First-principles data

We ran scalar-relativistic r2SCAN on the O–Rb pair (neutral atoms, isolated) (lowest electronic state found, positive if the Rb end is positive) and found that its permanent dipole moment (PDM) at R = 0.15 Å is 0.36 D, its permanent dipole moment (PDM) at R = 0.2 Å is 0.18 D, its permanent dipole moment (PDM) at R = 0.25 Å is -0.59 D, its permanent dipole moment (PDM) at R = 0.3 Å is -0.28 D, its permanent dipole moment (PDM) at R = 0.35 Å is 0.13 D and its permanent dipole moment (PDM) at R = 0.4 Å is 0.15 D. When an In atom (bonded to 6 O; 2.73 Å from the defect) at interstitial H (charge +1; as a hydroxyl; nearest metals Ga at 2.4 Å, Ga at 2.7 Å, In at 2.7 Å, Zn at 2.8 Å and Ga at 2.9 Å) in amorphous 2:3:1 indium-gallium-zinc oxide is calculated with LAK on r2SCAN geometries (remark: such values missed their lab check, which had only other elements; a learned potential made the glass), the quadrupole coupling constant C_Q of ¹¹⁵In is 150 MHz. When W_{i} in trigonal lithium niobate is calculated with DFT-r2SCAN, the nearest-neighbor W-O distance (charge state 0) is 2.10 Å. When an O atom (bonded to 3 Ga; 3.72 Å from the defect) at an O vacancy holding two H (charge 0; as two H on metals; the missing O was bonded to 1 In and 2 Ga; nearest metals Ga at 1.9 Å, In at 2.4 Å, In at 3.1 Å, Ga at 3.3 Å and Ga at 3.4 Å) in indium gallium oxide (amorphous, 1 In per 2 Ga) is calculated with LAK on r2SCAN geometries (remark: such values missed their lab check; a learned potential made the glass; includes a lasting rearrangement of the glass), the electric quadrupole coupling constant C_Q of the O-17 nucleus is 4.13 MHz. We ran DFT-HSE06 on the Ga_{Si}-In_{Si} complex in Si (silicon) (charge -1, spin 1/2, about C3v symmetry, nucleus: Ga with 3 Si at 2.36 to 2.37 Å and 1 In at 2.68 Å, part of the defect and with the most spin) (remark: the isotropic part lacks core polarization) and found that its gallium-69 contact hyperfine constant is 30.5 MHz and its anisotropic part (A∥ − a_iso)/2 of the ⁶⁹Ga hyperfine interaction is 83.8 MHz. When the aqueous conversion of [Cu(C4H5O6)(H2O)5]⁺ (octahedral, doublet, ligand bound by 1 carboxyl O, protonated at alcohol O ×2 and carboxyl O) to [Cu(C4H5O6)(H2O)3]⁺ (octahedral, doublet, ligand bound by 1 alcohol OH and 2 carboxyl O, protonated at alcohol O, carboxyl O and coordinated alcohol O) (balanced by liquid water; ligand, in any protonation state: L-tartrate) is calculated with PBE0-D3(BJ)/SMD//B3LYP-D4 with no outer waters (remark: not checked against measurements), the standard Gibbs energy change (ΔG°, 25 °C) is -2.6 kJ/mol. We ran DFT-r2SCAN on chromium at the coincidence-lattice interface of copper (111) with the (0001) face of β-phase Si3N4 (substituting on the most compressed Cu site, one solute atom per 0.50 nm², matched at 9:1 surface cells, rotated by 0°, Si3N4 strained by -0.3% and -0.3%) (remark: not checked against measurements; an idealized interface, with no sites tried inside the Si3N4) and found that its solute segregation energy, referenced to a substitutional site in bulk Cu (negative values favour segregation) is 0.06 eV. When a surface Ru atom (bonded to 6 Al and 4 Ru, and to O of the adsorbate; level with the adsorbate-free surface's top heavy atom) beside reacted NO (split into N (on Al and Ru) and O (on Al and Ru)) on bare RuAl(110) (coverage 1.00 per nm²) is calculated with r2SCAN ΔSCF on r2SCAN+rVV10 geometries (remark: its lab check passed, but had no case like this; its calibration, in a metal, may not carry over; other products may be lower), the Ru 3d5/2 core-level binding energy (CLBE, Fermi-level reference, aligned to one measured peak) is 278.68 eV.